{"formula": "the reaction N2H4* → NH2NH* + H* on Ru(0001) precovered with 1.9 (Cp) per nm²", "case": "1.59 nm² cell", "xc": "rev-vdW-DF2", "remark": "this method missed its lab check on clean surfaces' barriers", "activation energy from the adsorbed reactant [eV]": 0.83, "reverse barrier referenced to the products adsorbed separately [eV]": 1.65}
{"formula": "scission of surface-bound Rh(CH2CHCH2)3 into surface-bound Rh(CH2CHCH2)2 and CH2CHCH2 on Rh(211)", "xc": "rev-vdW-DF2", "remark": "this method missed its lab check; it probably has a faster way to split; DFT didn't follow the whole path", "activation energy from the adsorbed reactant [eV]": 0.19, "ETS relative to the gas-phase reactant [eV]": -4.11}
{"formula": "reaction Al(iPr-amd)Cl* → AlCl* + iPr-amd* on Al/Ni-terminated NiAl(110)", "case": "iPr-amd: N,N'-diisopropylacetamidinate", "xc": "r²SCAN+rVV10//rev-vdW-DF2", "remark": "the same calculation in rev-vdW-DF2 missed its lab check; the saddle has no imaginary mode on a rigid slab; DFT didn't follow the whole path", "activation energy from the adsorbed reactant [eV]": 0.96}
{"formula": "the reaction HCHO* → CH2* + O* on Al-terminated γ-TiAl(110)", "xc": "optB88-vdW//rev-vdW-DF2", "remark": "the same calculation in rev-vdW-DF2 missed its lab check; a structure isn't fully relaxed", "activation energy from the adsorbed reactant [eV]": 0.62, "ETS relative to the gas-phase reactant [eV]": -1.63}
{"formula": "the reaction SiI* → I* + Si* on Si-terminated hexagonal MoSi2(10-11)", "xc": "optB88-vdW//rev-vdW-DF2", "remark": "the same calculation in rev-vdW-DF2 missed its lab check; the barrier may be too low, as DFT didn't follow the whole path", "activation energy from the adsorbed reactant [eV]": 0.39}
{"formula": "elementary step Al(CH3CH(CH2)CH3)(CH2CHCH2)* ⟶ Al(CH2CHCH2)* + CH3CH(CH2)CH3* on Al/Rh-terminated RhAl(110)", "xc": "rev-vdW-DF2", "remark": "this method missed its lab check", "activation energy from the adsorbed reactant [eV]": 0.85}
{"formula": "reaction Mo(CH2CCH2)Cp(CO)2* → MoCp(CO)2* + CH2CCH2* on Mo(111)", "xc": "rev-vdW-DF2", "remark": "this method missed its lab check", "activation energy from the adsorbed reactant [eV]": 0.68}
{"formula": "CH3NHCH2CH(a) → CH3NCH2CH(a) + H(a) on NiSi(111)-Ni/Si", "xc": "rev-vdW-DF2", "remark": "this method missed its lab check; the surface itself rearranges; the barrier may be far too high, as the path may not begin at the reactant's lowest pose", "activation energy from the adsorbed reactant [eV]": 0.97}
{"formula": "Al(CH3)2Br_ads → Al(CH3)2_ads + Br_ads on aluminum-terminated Al3Ti(110)", "xc": "RPBE//rev-vdW-DF2", "remark": "an adsorbate has partly split; only an estimate, as no saddle converged; the top lies below the separated reactants or products", "activation energy from the adsorbed reactant [eV]": -0.08}
{"formula": "dissociation of adsorbed HCOOH into adsorbed CHOH and O on Cu(111)", "xc": "optB88-vdW//rev-vdW-DF2", "remark": "the same calculation in rev-vdW-DF2 missed its lab check", "activation energy from the adsorbed reactant [eV]": 1.86, "ETS relative to the gas-phase reactant [eV]": 1.39}
{"formula": "CH2CHCCH_ad → CHCHCCH_ad + H_ad on IrSi (011) (Si-terminated, axes b < a < c)", "xc": "rev-vdW-DF2", "remark": "this method missed its lab check", "activation energy from the adsorbed reactant [eV]": 0.72, "ETS relative to the gas-phase reactant [eV]": -2.10}
{"formula": "reaction Ta(N(CH3)2)2* → Ta(N(CH3)2)* + N(CH3)2* on Si-terminated TaSi2(10-12)", "xc": "optB88-vdW//rev-vdW-DF2", "remark": "the same calculation in rev-vdW-DF2 missed its lab check", "activation energy from the adsorbed reactant [eV]": 0.59}